DFT results

Q: What does PBE give for Hf2TiC3 (P-3m1)?
A: The formation energy is -0.94 eV per atom.

Q: What does PBEsol give for cubic V3Si?
A: The formation energy is -0.52 eV per atom.
In the lab, V3Si (Pm-3n) shows a formation enthalpy of -36 kcal/mol (298 K).

Q: What does AM05 give for Ta2RuPt (I4/mmm)?
A: The formation energy is -0.47 eV per atom.

Q: What does PBEsol give for NaZnAs (P4/nmm)?
A: The formation energy is -0.39 eV per atom.

Task: estimate the MS2 result for BeAlNi2 (Fm-3m).
Answer: formation energy -0.49 eV per atom

Q: What does PBE give for ScYGaN3 (P3m1) (remark: doubtful: it includes the strain energy of another functional's geometry)?
A: The formation energy is -1.13 eV per atom.

Q: What does r2SCAN give for WSiC2 (P-4m2) (remark: doubtful: it includes the strain energy of another functional's geometry)?
A: The formation energy is 0.24 eV per atom.

Task: estimate the PBE result for ordered Sc0.5In0.5N (P3m1).
Answer: formation energy -0.76 eV per atom